{"formula": "Cu2ZnAl2Se5", "sg": "Cm", "xc": "DFT-PBEsol", "lowest optical phonon at the zone centre (negative if imaginary) [cm⁻¹]": 47.22}
{"formula": "ordered Ti0.5Hf0.5O2", "sg": "I4_1/a, #88", "case": "using the TiGeO4 cell parameters", "xc": "DFT-PBEsol", "lowest optical phonon at the zone centre (negative if imaginary) [cm⁻¹]": 66.70}
{"formula": "BaInZn3", "sg": "I4mm, #107", "xc": "DFT-r2SCAN", "lowest optical phonon at the zone centre (negative if imaginary) [cm⁻¹]": 40.23}
{"formula": "BGa3NP3", "sg": "Cm, #8", "xc": "MACE-MPA-0 (machine-learned potential)", "lowest optical phonon at the zone centre (negative if imaginary) [cm⁻¹]": 75.44}